α-cristobalite SiO₂(101) slab with a surface Cl density of 4.9 atoms/nm², surface Cl atom (bonded to Al of the adsorbate; 1.4 Å above the adsorbate-free surface's top heavy atom) beside reacted AlMe3 (split into C2H6AlCl (with Cl from the slab, with no bond to the surface) and CH3 (on Si)), adsorption density 0.61 nm⁻² by r2SCAN+rVV10 (remark: other products may be lower) -> Cl–Al(ads) bond length 2.13 angstrom